PBE gives La2SnO4 [I4/mmm] a theoretical density of 6.334 g/cc, an avg. NN distance rNN of 2.153 angstrom, a unit-cell edge length a of 4.342 angstrom, a lattice parameter c of 12.81 angstrom and a Sn-site bond length averaged over the 6 nearest neighbours of 2.253 angstrom.
PBEsol predicts that BiAs (bismuth arsenide) [F-43m] has a theoretical density of 6.549 g/cc, an avg. NN distance rNN of 2.859 angstrom, a unit-cell edge length a of 6.603 angstrom and a shortest interatomic distance involving Bi of 2.859 angstrom.
PBEsol gives Hf3Cr2N5 [R-3m] a theoretical density of 11.63 g/cc, an avg. NN distance rNN of 2.141 angstrom, a unit-cell edge length a of 3.130 angstrom, a lattice parameter c of 35.80 angstrom and a Cr-site bond length averaged over the 6 nearest neighbours of 2.102 angstrom.
PBEsol predicts that Fe2AuGa [P4/mmm] has a theoretical density of 11.56 g/cc, an avg. NN distance rNN of 2.608 angstrom, a unit-cell edge length a of 2.730 angstrom, a lattice parameter c of 7.288 angstrom and a Fe-site bond length averaged over the 13 nearest neighbours of 2.735 angstrom.